First-principles data

r2SCAN+rVV10 gives In_1 on Cu(111) a distance to the nearest Cu atom (at its lowest site) of 2.69 Å, a height above the clean surface's outermost atom (at its lowest site) of 2.24 Å, a Bader charge (at its lowest site) of 0.41 e, a magnitude of its Hirshfeld spin moment (at its lowest site) of 0.00 μB and an energy in the hcp hollow less that in the fcc hollow of 0.016 eV.